We ran r2SCAN on tetragonal NaCaPd6 (space group P4/mmm) and found that its heat of formation is -0.27 eV atom⁻¹.
We ran r2SCAN on the (20-1) surface of Sc4RhSn4 (space group C2/m) and found that its E_vac − EF is 3.49 eV.